First-principles data

At the HSE06 level, Ca₄SiSBr₂ (space group Imma) shows a calculated minimum direct band gap of 0.51 eV. According to r2SCAN, Ga₆Al₂S₉ (space group P3m1) has a r2SCAN-calculated ε_inf of 5.65. At the r2SCAN level, CsGaTe₂ (space group Immm) shows a magnetization M of 0.00 μB per atom. According to r2SCAN, Ba₂MnFeO₅ (space group Aem2) has a volume of 14.2 Å3/atom.